PET-MAD-S 1.6 (machine-learned potential) predicts that a Pb_Ta center in tetragonal Ge2 Hf1 Ta2 Ti1 (I4mm) (1 in 10) has a substitution energy of 2.66 eV.